Task: estimate the r²SCAN+rVV10 result for an antiparallel bilayer of PtS2 with its upper layer shifted 5/12 of the cell's long diagonal from AbC CbA stacking (at +4% biaxial strain, sites lettered from the bottom, anions in capitals, AbC AcB is at 1/3) (remark: not checked against measurements).
Answer: stacking energy ΔE_stack relative to the AbC AcB registry 15.70 meV per unit cell, van der Waals gap (distance between facing atomic planes) 2.879 Å and electrostatic potential jump from the vacuum below to the vacuum above 66.1 mV

Task: estimate the optB86b-vdW result for a stack of two oppositely oriented ZrSe2 monolayers in the AbC CbA arrangement (at +4% biaxial strain, sites lettered from the bottom, anions in capitals) (remark: not checked against measurements; sensitive to the choice of valence shells).
Answer: stacking energy ΔE_stack relative to the AbC AcB registry 71.04 meV per unit cell and van der Waals gap (distance between facing atomic planes) 3.596 Å